Computed values

* Ni3Pd4H2 (I-4m2): r2SCAN volume 11.1 Å3/atom
* AuCsCl$_{2}$ (Pa$\bar{3}$): HSE06 calculated smallest direct gap 5.11 eV
* Hg$_{2}$BaAg$_{2}$O$_{4}$ (P4/nbm): r2SCAN calculated band gap E$_{g}$ 1.47 eV
* potassium tetrafluorogallate (Cmcm): r2SCAN density 3.48 g/cm^3, decomposition energy ΔE$_{d}$ (compound minus competing phases) -30 meV per atom, E$_{coh}$ per atom 4.23 eV/atom